First-principles data

We ran r2SCAN+rVV10 on Li3WO3F3 [C2/m] and found that its crystal density is 5.37 g/cm3, its energy above the convex hull of competing phases is 51 meV per atom and its cohesive energy (E_coh) is 5.25 eV/atom.
We ran DFT (r2SCAN) on Na3AgTe2 [R-3c] and found that its crystal density is 3.80 g/cm3, its energy above the convex hull of competing phases is 49 meV per atom and its cohesive energy (E_coh) is 2.62 eV/atom.
We ran r2SCAN+rVV10 on FeOCl (iron oxychloride) [Pca2_1] and found that its crystal density is 2.99 g/cm3, its energy above the convex hull of competing phases is 80 meV per atom and its cohesive energy (E_coh) is 4.42 eV/atom. As measured, FeOCl (Pmmn) has a density of 3.606 g/cm³ (single crystal, X-ray density).
We ran r2SCAN+U on NbSbO4 [Cc] and found that its crystal density is 5.62 g/cm3 and its energy above the convex hull of competing phases is 5 meV per atom. Measurements on NbSbO4 (stibiocolumbite, Pna21) find a density of 5.68 g/cm³.
When V2(BO3)(CO3) [R32] is calculated with DFT (r2SCAN), the crystal density is 3.92 g/cm3, the energy above the convex hull of competing phases is 70 meV per atom, the cohesive energy (E_coh) is 6.26 eV/atom and the D(EF) is 0.26 per eV per atom.
When CsKAgF6 [Cm] is calculated with DFT (r2SCAN), the crystal density is 4.17 g/cm3, the energy above the convex hull of competing phases is 18 meV per atom and the cohesive energy (E_coh) is 3.08 eV/atom.
When elpasolite Cs2NaSmCl6 is calculated with r2SCAN+rVV10, the crystal density is 3.50 g/cm3 and the energy above the convex hull of competing phases is -22 meV per atom.
When Sn(IO3)4 (tin(IV) iodate) [P-1] is calculated with r2SCAN+rVV10, the crystal density is 5.21 g/cm3, the energy above the convex hull of competing phases is 4 meV per atom and the cohesive energy (E_coh) is 3.14 eV/atom.
When BaCaSe2 [R-3m] is calculated with DFT-PBE, the crystal density is 4.43 g/cm3, the energy above the convex hull of competing phases is 37 meV per atom and the cohesive energy (E_coh) is 4.28 eV/atom.
We ran DFT-PBE on BaInSi [P3m1] and found that its crystal density is 4.99 g/cm3, its energy above the convex hull of competing phases is 85 meV per atom, its cohesive energy (E_coh) is 3.28 eV/atom and its D(EF) is 0.52 per eV per atom.
We ran DFT-PBE on SnO (tin monoxide) [P-43m] and found that its crystal density is 4.48 g/cm3, its energy above the convex hull of competing phases is 205 meV per atom and its cohesive energy (E_coh) is 4.20 eV/atom. Experiment gives SnO (P4/nmm) a cohesive energy of 4.3 eV per atom (heat of atomization of crystalline solid). Experiment gives SnO (tetragonal, P4/nmm) a density of 6.446 g/cm³ (273 K).
When CsVCl3 (cesium vanadium trichloride) [P6_3/mmc] is calculated with r2SCAN+U+rVV10, the crystal density is 3.60 g/cm3 and the energy above the convex hull of competing phases is -62 meV per atom.
When NaLaNiWO6 [P2_1/m] is calculated with r2SCAN+U, the crystal density is 6.97 g/cm3 and the energy above the convex hull of competing phases is 0 meV per atom.
When NaMn2O3(OH) [Cmc21] is calculated with r2SCAN+U+rVV10, the crystal density is 4.18 g/cm3 and the energy above the convex hull of competing phases is 35 meV per atom.
When LaAuI [P-3m1] is calculated with vdW-DF-cx, the crystal density is 7.58 g/cm3, the energy above the convex hull of competing phases is 74 meV per atom and the D(EF) is 0.26 per eV per atom.
When Cs3Bi2F9 [R-3m] is calculated with r2SCAN+rVV10, the crystal density is 4.73 g/cm3, the energy above the convex hull of competing phases is 199 meV per atom and the cohesive energy (E_coh) is 3.75 eV/atom.
When Y2AlGe2 [P4/mbm] is calculated with DFT (r2SCAN), the crystal density is 5.51 g/cm3, the energy above the convex hull of competing phases is 24 meV per atom, the cohesive energy (E_coh) is 4.72 eV/atom and the D(EF) is 0.38 per eV per atom.
When Tl3CuMn2S4 [Cm] is calculated with DFT (r2SCAN), the crystal density is 6.07 g/cm3, the energy above the convex hull of competing phases is 61 meV per atom and the cohesive energy (E_coh) is 3.47 eV/atom.
We ran r2SCAN+U on Ni9O10 [Cmmm] and found that its crystal density is 6.41 g/cm3 and its D(EF) is 0.38 per eV per atom.
We ran DFT (r2SCAN) on Ra2PdTeO6 [Fm-3m] and found that its crystal density is 8.77 g/cm3, its energy above the convex hull of competing phases is 57 meV per atom and its cohesive energy (E_coh) is 4.46 eV/atom.
When Cd13Sb10 [P1] is calculated with r2SCAN+rVV10, the crystal density is 6.86 g/cm3, the energy above the convex hull of competing phases is 24 meV per atom and the cohesive energy (E_coh) is 2.01 eV/atom.
We ran r2SCAN+rVV10 on SrCdBi2 [I4/mmm] and found that its crystal density is 8.29 g/cm3, its energy above the convex hull of competing phases is -17 meV per atom, its cohesive energy (E_coh) is 2.69 eV/atom and its D(EF) is 0.19 per eV per atom. As measured, it has a density of 8.35 g/cm³ (SrZnBi2 type, single crystal, X-ray density, X-ray diffraction).
When CsRu2O5(OH) [Cc] is calculated with DFT (r2SCAN), the crystal density is 5.31 g/cm3, the energy above the convex hull of competing phases is -14 meV per atom and the cohesive energy (E_coh) is 4.52 eV/atom.
When SrSiO3 (strontium metasilicate) [Pna2_1] is calculated with DFT (r2SCAN), the crystal density is 3.82 g/cm3, the energy above the convex hull of competing phases is 47 meV per atom and the cohesive energy (E_coh) is 6.22 eV/atom. In the lab, SrSiO3 (monoclinic, C2/c) shows a density of 3.65 g/cm³.